Task: estimate the HISS result for a neutral missing selenium atom in S1 Se1 Sn2 in R3m, no. 160 (simulation box of 28 atoms).
Answer: calculated largest gap near E_F 0.632 eV and calculated E_LUMO − E_HOMO 0.632 eV

Q: What does GGA-PBEsol give for Cu1 Ni3 Y2 (101̄0) in P6₃/mmc, no. 194 (13.2 Å slab)?
A: The E_surf is 1.52 J/m2.

Q: What does GGA-PBEsol give for a neutral missing iridium atom (5-fold site) in Ir3 La2 Si4 Ti1 in P4̄m2, no. 115 (30-atom host supercell, chemical potentials taken from the elemental phases)?
A: The formation energy E_f is 2.36 eV.

Task: estimate the PET-OMAD-S+D3(BJ) (machine-learned potential) result for Al2 Ga2 N1 P3 in Cm, no. 8 (remark: without LO-TO splitting).
Answer: highest phonon wavenumber at q = 0 (without LO–TO splitting) 583 cm^-1

Task: estimate the GGA-PBEsol result for Ca1 La1 S2 in P4/mmm, no. 123 (remark: without LO-TO splitting).
Answer: highest phonon wavenumber at q = 0 (without LO–TO splitting) 278 cm^-1

Q: What does r²SCAN give for Al2CO in I-42d?
A: The calculated largest gap near E_F is 2.298 eV and the calculated E_LUMO − E_HOMO is 2.298 eV.

Q: What does HSE give for neutral strontium on the lead site in Cl2 O2 Pb2 Sr1 in C2/m, no. 12 (28-atom host supercell, chemical potentials taken from the elemental phases) (remark: doubtful: it includes the strain energy of another functional's geometry)?
A: The formation energy E_f is -3.72 eV.

Task: estimate the vdW-DF3-opt1 result for a neutral gallium self-interstitial in Au1 Ba1 Ga1 Zn2 in I4mm, no. 107 (simulation box of 25 atoms).
Answer: density of electronic states g(E) within roughly 0.4 eV on either side of the Fermi level 0.436 states/eV per atom

Q: What does GGA-PBEsol give for In2 Sn1 Ti5 in I4/mmm, no. 139?
A: The formation energy per atom is -0.29 eV per atom.

Q: What does r²SCAN give for potassium substituting for strontium in Sb2 Sr1 Zn1 in P4/nmm, no. 129 (1 in every 8 substituted)?
A: The substitution energy is 1.44 eV.

Task: estimate the r2SCAN+SOC result for the (001) surface of Sc3SeS2 in Immm (22.2 Å film).
Answer: E_vac − E_F 2.96 eV

Q: What does HSE give for Bi substituting for Ti (site 2 of 3) in Ti10Ga6N in P-31m (1 in 20)?
A: The density of electronic states g(E) within roughly 0.4 eV on either side of the Fermi level is 0.571 states/eV per atom.

Q: What does PBEsol+DMFT give for Cr2 Hf2 N5 Nb1 in R3m, no. 160?
A: The maximum long-time d-shell magnetic moment in the paramagnetic phase is 2.748 Bohr magnetons and the largest equal-time local magnetic moment of any d shell is 2.999 Bohr magnetons.

Task: estimate the mBEEF result for titanium substituting for hafnium in Bi1 Hf1 Mg1 in I4/mmm, no. 139 (1 in every 10 substituted).
Answer: density of electronic states g(E) within roughly 0.4 eV on either side of the Fermi level 0.445 states/eV per atom

Task: estimate the WC result for Bi1 Ga1 O6 Te1 (112̄0) in P312, no. 149 (10.4 Å slab) (remark: doubtful: it includes the strain energy of another functional's geometry).
Answer: E_surf 1.31 J/m2

Q: What does GGA-PBEsol give for Nb1 Ni2 Si4 Ti1 in P4mm, no. 99?
A: The unit-cell edge length a is 3.551 angstrom and the length of lattice vector c is 8.429 angstrom.

Q: What does HISS give for the (110) surface of PbSn2S2Se in Cmc21 (11.3 Å film) (remark: doubtful: the cell's symmetry or starting geometry may have kept it from a lower structure)?
A: The ionization energy is 5.28 eV.

Q: What does r²SCAN give for hafnium substituting for tungsten in Al5 W1 in P6₃22, no. 182 (1 in every 6 substituted)?
A: The substitution energy is 0.11 eV.

Q: What does GGA-PBEsol give for Se1 Sr6 Te5 (010) in C2/m, no. 12 (13.9 Å slab)?
A: The E_surf is 0.62 J/m2.

Q: What does GGA-PBEsol give for Co2 Ga3 Sc1 in Cmcm, no. 63?
A: The B_0 is 131 GPa.

Task: estimate the r²SCAN result for a (101) thin film of Hf1 Mg2 Zn3 (~12 Å thick ({310} of the parent cubic lattice), outermost Mg replaced by Ca).
Answer: E_vac − E_F 3.28 eV

Task: estimate the SevenNet-0 (machine-learned potential) result for neutral gold on the calcium site in Au1 Ca2 Ga1 in P4/mmm, no. 123 (32-atom host supercell, chemical potentials taken from the elemental phases).
Answer: formation energy E_f 0.36 eV

Task: estimate the r²SCAN result for Ag1 Ga1 O1 S1 (001) in P2₁/c, no. 14 (5.8 Å slab).
Answer: ionization energy 6.26 eV

Task: estimate the LDA result for Ga4 In1 N2 P2 Sb1 in Imm2, no. 44.
Answer: calculated E_g 0.00 eV